Calculations on the (001) La2BaO4 surface [Pnma] with r2SCAN yield an ionization energy of 4.5 eV.
Calculations on Sr3As4 [Fdd2] with diffusion Monte Carlo on cohesion (with LDA's fixed nodes) yield an E_coh (DMC) of 3.45 eV/atom.
With r2SCAN, we obtain for the (11-21) Fe2W Laves phase surface a γ_surf of 3.0 J/m2.
Calculations on BeHg2Te3 [Cmc21] with HSE06, with r2SCAN's spin-orbit correction yield a computed band-gap energy (E_g) in the PV cell of 0.98 eV.
With r2SCAN, we obtain for SnMg2GeN4 [Pc] a total magnetic moment per atom of 0.0 μB/atom.
Calculations on tetragonal LaC2 [I4/mmm] with r2SCAN yield a total magnetic moment per atom of 0.0 μB/atom.
With r2SCAN, we obtain for Y2CTe [R-3m] a volume per atom of 22 A^3/atom.
With r2SCAN, we obtain for Zr3TaC4 [Pm-3m] a modulus of rigidity (G) of 197 GPa and a modulus of elasticity of 470 GPa.
With r2SCAN, we obtain for the (111) Sn2Ti surface [Fddd] a γ_surf of 1.0 J/m2.
With r2SCAN, we obtain for Mn2B3 [Cmcm] a B_0 of 171 GPa.
Calculations on TaO [Pm-3m] with r2SCAN yield a heat of formation of -2.2 eV/atom.
Calculations on Rh3Fe5 [Im-3m] with r2SCAN yield a total magnetic moment per atom of 2.3 μB/atom.
With r2SCAN, we obtain for Be8Na6O11 [P-1] a density of 2.50 g/cc, a formation energy with respect to competing phases of 4 meV atom⁻¹ and a cohesive energy of 5.16 eV/atom.
Calculations on HfGe [Pnma] with the RPA on formation and cohesion (on r2SCAN's orbitals) yield a cohesive energy in the random-phase approximation of 5.74 eV/atom and a ΔE_f^RPA of -0.64 eV/atom.
With HSE06, we obtain for MoBiO4 [Cmcm] a computed band gap E_g of 0.0 eV.
Calculations on Ga2GeO5 [Pnnm] with r2SCANh yield a total magnetic moment per atom of 0.0 μB/atom.
With HSE06, we obtain for Rb2As3 [Fmmm] a computed band gap E_g of 0.9 eV.
With r2SCAN+U, we obtain for CuMn2P2O8 [P-1] a max. atomic moment of 4.19 μ_B, a saturation magnetization of 0.68 T and an energy change from FM to the most stable non-FM ordering of -28 meV per magnetic atom.
Calculations on the (001) Ni2Co13 surface [P-1] with r2SCAN yield a work function φ of 4.9 eV.
With r2SCAN, we obtain for Fe3CeB2 [Cmmm] a B_0 of 159 GPa.
With HSE06, we obtain for MgNa2GeTe4 [I-4] a computed direct gap E_g^dir of 2.18 eV.
Calculations on Bi2Ru2O7 [Fd-3m] with r2SCAN yield a max. atomic moment of 0.97 μ_B, a saturation magnetization of 0.00 T, an absolute spin polarisation at the Fermi level of 0.00 % and an energy change from FM to the most stable non-FM ordering of -78 meV per magnetic atom.
Calculations on CrCaLiF6 [P-31c] with r2SCAN+U yield a B_0 of 71 GPa.
With r2SCAN, we obtain for SnCo2Sc6 [Immm] a B_0 of 78 GPa.